Computed values

Crystal	Symmetry	Method	Electronic DOS in a window of about ±0.2 eV centered on the Fermi energy [states/eV per atom]	Modulus of rigidity (Hill average) [GPa]	Young's modulus (Voigt–Reuss–Hill average) [GPa]	Elastic constant C11 [GPa]	Elastic constant C12 [GPa]	Elastic constant C13 [GPa]
LaRu3Ni2	#191	DFT (r2SCAN)	1.098	49.96	137.7	245.8	188.4	133.3